Calculated properties

1. NaAg₂VF₈ (space group Pm): r2SCAN+rVV10 NN V–F separation 1.78 angstrom, NN Na–F separation 2.23 angstrom, NN Ag–F separation 2.25 angstrom
2. Ag₂TeS₃ (space group Cc): DFT (r2SCAN) root-mean-square displacement of silver atoms along a at 298 K 0.188 angstrom, root-mean-square displacement of silver atoms along b at 298 K 0.198 angstrom, root-mean-square displacement of silver along the c axis at 298 K 0.204 angstrom, root-mean-square displacement of tellurium atoms along a at 298 K 0.133 angstrom, root-mean-square displacement of tellurium atoms along b at 298 K 0.118 angstrom, root-mean-square displacement of tellurium along the c axis at 298 K 0.135 angstrom
3. W₂RhPt (space group Pmm2): DFT (r2SCAN) main component V_zz of the EFG tensor at Pt 16.8 ×10²¹ V/m², Pt-site field-gradient asymmetry parameter 0.17
4. HfTe₂/ML BiOBr junction: r2SCAN+rVV10 with HSE06 band edges (remark: this method failed a lab check: a barrier's change between two contacts, against spectra) barrier height Φ_Bn -0.086 eV
5. Ba₇Al₁₀ (space group R3̄m): DFT (r2SCAN) volume per atom 30.8 A^3/atom
6. Lu₂WO₆ (space group P2/c), Cl at the O position, 4g (0.35, 0.03, 0.07): r2SCAN with HSE06 band edges (remark: further charges may be stable) (1+/0) donor level below the conduction band 0.77 eV
7. BaSrRu2Si2 (space group P4mm): r2SCAN+rVV10 net spin moment 0.02 μB per atom
8. antifluorite sodium sulfide, P at the S position, at the defect's most favorable μ limit: r2SCAN with HSE06 band edges formation energy in the +3 charge state with the Fermi level at the valence band maximum 0.19 eV
9. MnRh₅Pd₂ (space group I4/mmm): r2SCAN + SOC orbital magnetic moment of manganese with spins along [1 1̄ 0] 0.029 μB, orbital magnetic moment of palladium with spins along [1 1̄ 0] 0.016 μB, manganese orbital moment m_orb for S ∥ c 0.024 μB, palladium orbital moment m_orb for S ∥ c 0.016 μB
10. Ca₆ON₂F₃ (space group C2/m): DFT (r2SCAN) energy offset ΔE to the next same-spin valence band 1.72 eV
11. barium zinc fluoride (space group Cmc2₁), S at the F position, 4a site (0, 0.08, 0.55), most favorable growth conditions for the defect: r2SCAN with HSE06 band edges (remark: further charges may be stable) formation energy in the +2 charge state with the Fermi level at the valence band maximum -1.75 eV
12. LiCrGe₂O₆ (space group C2/c): r2SCAN + SOC orbital moment μ_L of Cr for spins parallel to [0.16 0 1] -0.026 μB
13. BaCa₃Zn₃ (space group R3̄m): DFT (r2SCAN) main component V_zz of the EFG tensor at Ba 5.55 ×10²¹ V/m², Ba-site field-gradient asymmetry parameter 0.00, absolute value of the nuclear quadrupole coupling constant of barium 31.6 MHz, Ba NQR frequency ν_NQR (highest line) 15.8 MHz, main component V_zz of the EFG tensor at Ca -1.45 ×10²¹ V/m², Ca-site field-gradient asymmetry parameter 0.69
14. LaMnOSe₂ (space group C2/m): r2SCAN + SOC magnetocrystalline anisotropy K 0.47 MJ/m³, MAE 0.29 meV per magnetic atom, anisotropy field B_a 2.5 T, magnetic hardness parameter 1.60, upper limit of the energy product 45 kJ/m³
15. BiTa₇O₁₉ (space group P6̄c2), for T = 300 K: DFT (r2SCAN) median heat-carrier speed 2.7 km s⁻¹
16. Cu₂InGaS₄ (space group I4̄2m): GW (G₀W₀@r2SCAN) computed min. direct gap 1.37 eV, computed band gap including spin-orbit coupling 1.35 eV, computed minimum direct band gap with spin-orbit coupling 1.35 eV
17. V₂CoAl (space group I4/mmm): r2SCAN + SOC magnetocrystalline anisotropy K 0.012 MJ/m³, MAE 0.0037 meV per magnetic atom
18. MnGa₂Se₂S₂ (space group P1): DFT (r2SCAN) Mn RMS displacement per axis at 298 K 0.115 angstrom, Ga RMS displacement per axis at 298 K 0.104 angstrom, Se RMS displacement per axis at 298 K 0.105 angstrom, S RMS displacement per axis at 298 K 0.107 angstrom
19. HoAuAl (space group Pnma), 197Au Mössbauer spectrum: DFT (r2SCAN) Mössbauer quadrupole splitting of gold 1.28 mm/s, main component V_zz of the EFG tensor at Au 11.0 ×10²¹ V/m², Au-site field-gradient asymmetry parameter 0.80
20. MnCoAlB₂ (space group Amm2): r2SCAN + SOC magnetocrystalline anisotropy K 0.084 MJ/m³, MAE 0.012 meV per magnetic atom
21. Ni3Pd5 (space group Cmmm): DFT (r2SCAN) plasma frequency ω_p 5.43 eV, root-mean-square Fermi velocity 4.63 ×10⁵ m/s, product of resistivity and mean free path 10.3 ×10⁻¹⁶ Ω m², smallest intraband plasma frequency 5.30 eV, largest principal value of ω_p 5.49 eV, resistivity × MFP along the best axis 9.75 ×10⁻¹⁶ Ω m²
22. GeAs4Se7 (space group P-3m1): HSE06 + SOC σ_c/τ (undoped, 600 K) 0.0032 ×10¹⁸ per Ω m s, σ_c/τ (undoped, 900 K) 0.047 ×10¹⁸ per Ω m s
23. Ba₂(C₃O₃N₃)(OCN) (space group P1̄), for T = 300 K: DFT (r2SCAN) four-phonon share of heat-carrying phonon scattering in per cent 9, Wigner coherence term as a percentage of total κ_L 23
24. a-Se₀.₆₆Sb₀.₁₉As₀.₁₅: DFT (r2SCAN) static dielectric constant 15.860
25. Sr6Y2Ga4O15 (space group C2), holes: HSE06 + SOC (remark: The holes are so heavy that they may hop rather than move in bands, which the calculation assumes) (S²σ/τ)_max at T = 600 K 8.5 ×10¹⁰ W/(m K² s), (S²σ/τ)_max at T = 900 K 9.0 ×10¹⁰ W/(m K² s)
26. FeRhIr2 (space group C2/m): r2SCAN + SOC orbital moment μ_L of Fe for spins parallel to [−0.48 0 1] 0.108 μB, orbital moment μ_L of Rh for spins parallel to [−0.48 0 1] -0.008 μB, orbital moment μ_L of Ir for spins parallel to [−0.48 0 1] 0.002 μB, orbital moment μ_L of Fe for spins parallel to [0.56 0 1] 0.072 μB, orbital moment μ_L of Rh for spins parallel to [0.56 0 1] 0.011 μB, orbital moment μ_L of Ir for spins parallel to [0.56 0 1] -0.003 μB
27. SrAuO₂ (space group Pmma): DFT (r2SCAN) T_vis of a 10 nm film 66 %
28. Co₃VSe₂S₂ (space group Cmm2): DFT (r2SCAN) (remark: With all its spins parallel, the crystal lies 52 meV per spin above this order in r2SCAN, which is far more than in the model. So its spins don't follow the model, and none of these values can be relied on) asymptotic Curie temperature -158 K
29. diamond (carbon), pair made of an As substitutional and an As substitutional: hybrid DFT (HSE06) (remark: As_C–As_C(-2) is lower with its parts further apart) complex binding energy (Fermi level at the conduction band minimum, > 0 is attractive) 1.16 eV
30. CsAuCl₂ (space group R3̄m): r2SCAN+rVV10 main component V_zz of the EFG tensor at Au -41.2 ×10²¹ V/m², Au-site field-gradient asymmetry parameter 0.00
31. MnInCrS4 (space group Imma): r2SCAN + SOC Mn orbital moment for magnetization along the a axis 0.005 μB, Cr orbital moment for magnetization along the a axis -0.018 μB, Mn orbital moment for magnetization along the b axis 0.005 μB, Cr orbital moment for magnetization along the b axis -0.018 μB
32. GaGeS (space group R3̄m): HSE06 + SOC undoped electrical conductivity over relaxation time at room temperature 3.5e-06 ×10¹⁸ per Ω m s